Computed values

DD-PBE0 on HSE06 geometries gives the Ta_Si defect in diamond cubic Si (charge 0, spin 1/2, about D2d symmetry, nucleus: Si with 3 Si at 2.35 Å and 1 Ta at 2.51 Å, 2.51 Å from the atom with the most spin, mean of 4 alike) (remark: the isotropic part lacks core polarization) an isotropic part of the ²⁹Si hyperfine tensor of 24.6 MHz and an A_dip(²⁹Si) (A∥ = A_iso + 2A_dip) of 0.70 MHz.
ωB97M-V//ωB97X-D3(BJ) predicts that the gas-phase dissociative electron attachment e⁻ + SiH3CH2SiH2Me → CH3SiH2CH2SiH2⁻ + H (parent molecule: 1,3-disilabutane) (remark: not checked against measurements) has a thermodynamic threshold energy at 0 K of 2.45 eV.
HSE06 ΔSCF on r2SCAN+rVV10 geometries gives a C atom (in a molecule with no bond to the surface; bonded to H, 2 C and Ru; one of 5 alike) of intact adsorbed (2,4-dimethylpentadienyl)(ethylcyclopentadienyl)ruthenium on amorphous SiO2 with 4.1 OH per nm² (coverage 0.69 per nm²) (remark: its lab check passed, but had no case like this; one small patch, and a learned potential made the glass; the surface is metastable, as it has a lower form) an EB(C 1s) (adsorbate-free surface E_vac = 0, calibrated to one experimental line) of 289.97 eV.
HSE06 on r2SCAN geometries predicts that a Zn atom (bonded to 4 O at 1.89 to 2.07 Å) in amorphous InGaZnO₄ with a low mass density of 4.75 g cm⁻³ (pristine structure from quench run 7) (remark: such values missed their lab check; a learned potential made the glass) has a ⁶⁷Zn quadrupolar coupling constant C_Q of 24.9 MHz.
r2SCAN-D4//PBE0-D3(BJ) gives the gas-phase reaction Ga(NEt2)3 + HF → GaF(NEt2)2 + HNEt2 (remark: not checked against measurements; the reactants first form a complex; the barrier from the reactants' complex may be much higher) a HTS − ΣH(separated reactants) at 298 K, one step of -57.6 kJ mol⁻¹.
r2SCAN+rVV10 predicts that wz-Al₀.₇₅Sc₀.₂₅N containing substitutional C and O at anion-site fractions of 4.17% and 4.17%, respectively (σ = 0, monodomain, single SQS configuration, Al₃₆Sc₁₂C₂N₄₄O₂) (remark: not checked against measurements) has a 33 component of the piezoelectric stress tensor e of 2.50 C/m², a 31 component of the piezoelectric stress tensor e of -0.81 C/m², a 15 component of the piezoelectric stress tensor e of -0.25 C/m² and a thin-film piezoelectric stress constant e31,f (clamped) of -2.15 C/m².
LAK on r2SCAN geometries gives a Ga atom (neighbours O at 1.80, 1.83, 1.98 and 2.23 Å; nearest metal Zn at 2.62 Å; 1.98 Å from the defect) at an O vacancy (charge +1; the missing O was bonded to 1 Ga and 2 Zn; nearest metals Zn at 1.6 Å, Ga at 2.0 Å, Zn at 2.2 Å, Ga at 3.2 Å and In at 3.6 Å) in amorphous In-Ga-Zn oxide (In:Ga:Zn = 1:4:1) (remark: not checked against measurements; a learned potential made the glass; the isotropic part lacks core polarization; this form is never the stable one in HSE06) a ⁶⁹Ga isotropic HFC constant of 821 MHz, a principal hyperfine parameter Aii(⁶⁹Ga), smallest by absolute value of 763 MHz, an intermediate-magnitude ⁶⁹Ga A-tensor principal component of 768 MHz and a largest-magnitude ⁶⁹Ga A-tensor principal component of 931 MHz.
ωB97M-V//ωB97X-D3(BJ) gives gaseous RuH2(CO)4 (name: tetracarbonyldihydridoruthenium) an energy change of the cation on relaxation from the neutral geometry (with rearrangement) of -1.66 eV.
harmonic transition-state theory on RPBE//rev-vdW-DF2 gives the reaction AlCl3* → AlCl2* + Cl* on Al/Ni-terminated NiAl(110) a log10 of the forward rate constant in s⁻¹ at 200 °C of 7.9, a log10 of the forward rate constant in s⁻¹ at 300 °C of 8.7, a log10 of the forward rate constant in s⁻¹ at 400 °C of 9.3, a log10(k_rev/s⁻¹) at 300 °C, per site at unit coverages of 11.3 and a log10 of the reactive uptake coefficient per gas-surface collision at T = 300 °C of -1.3.
scalar-relativistic PBE0 gives a neutral Br atom interacting with a neutral Rh atom in vacuum (lowest electronic state found, head-on collision, vs. center-of-mass energy) (remark: not checked against measurements) an internuclear separation at closest approach for E = 1000 eV of 0.643 angstrom and an internuclear separation at closest approach for E = 3000 eV of 0.4624 angstrom.
RPBE ΔSCF on r2SCAN+rVV10 geometries gives a B atom (bonded to 3 H, and to 3 Rh of the surface) of intact adsorbed BH3 on bare Rh(111) slab (surface coverage 1.01 nm⁻²) (remark: not checked against measurements) a B 1s BE shift from B with 3 bonded H neighbors in BH₃ vapor (WF of the adsorbate-free surface added) of -4.06 eV.
r2SCAN-D4//ωB97X-D3(BJ) gives the gas-phase dissociative electron attachment e⁻ + AlMe2(OSiMe3) → AlMe(OSiMe3) + CH3⁻ (remark: not checked against measurements) a thermodynamic threshold energy at 0 K of 3.38 eV.